First-principles data

Crystal; Case; Theory; Remark; ¹¹⁵In C_Q [MHz]
low-density non-crystalline InGaZnO4 (mass density 5.24 g/cm³); In atom (bonded to 5 O at 2.09 to 2.15 Å), undefected host, quenched structure no. 7; r2SCAN with semicore states; "such values missed their lab check, which had only other elements; a learned potential made the glass"; -179